First-principles data

Crystal & System & Functional & Remark & Result \\
\hline
Si2H6* → 2 SiH3* on O-precovered Mo(110) (8.0 O/nm²) & cell cross-section 1.12 nm^2 & r2SCAN+rVV10//rev-vdW-DF2 & not checked against measurements; the layer rearranges into a higher form than its reference, and a lower one may exist; an adsorbate has partly split; an adsorbed state may be short-lived; it may split as it lands & reaction energy (each species adsorbed separately) -0.37 eV \\
amorphous HfO2 & reaction Hf-O + HBr → Hf-Br + H-O of one molecule with one Hf-O bond, at one 2.17 Å bond picked for a low transition state, with the attacked Hf bonded to 7 O, and the leaving O to 4 Hf at angles of 101°, 106° and 130° to the bond & r2SCAN+rVV10 & this method missed its lab check on reaction energies; a learned potential made the glass; other bonds change too; the search is unsure in glasses with a metal; the molecule splits at another bond first; the attacked bond doesn't fully break & reaction energy (from the free gas and the empty glass, negative if favourable) 1.11 eV \\